compound	symmetry	functional	result
monoclinic Ca$_3$Al$_2$As$_2$P$_2$	C2/c	HSE06	calculated minimum direct band gap 1.86 eV
Rh	P4132	r2SCAN	ΔH$_f$ 0.19 eV per atom